1. Co3Fe4 [R-3m]: r²SCAN C11 370 GPa, C12 126 GPa, C13 99.2 GPa, C33 396 GPa, C44 95.7 GPa, C14 29.4 GPa
2. FeNiSe4 [P21/c]: r²SCAN hole effective mass along b 1.4 m_e, hole effective mass at 12° from the c* axis 1.7 m_e, hole effective mass at 12 degrees from the crystallographic a direction 4.5 m_e
3. ScTiCu4Al2 [P4/mmm]: r²SCAN Bader volume averaged over Sc sites 10.3 Å^3, Bader volume averaged over Ti sites 10.2 Å^3, Bader volume averaged over Cu sites 17.6 Å^3, Bader volume averaged over Al sites 10.4 Å^3
4. SeY8 [P-62m]: r²SCAN Drude plasma frequency 1.34 eV, root-mean-square Fermi velocity 1.64 ×10⁵ m/s, interconnect figure of merit ρλ 49.8 ×10⁻¹⁶ Ω m², smallest intraband plasma frequency 1.19 eV, largest intraband plasma frequency 1.60 eV, ρλ along the most favorable axis 33.8 ×10⁻¹⁶ Ω m²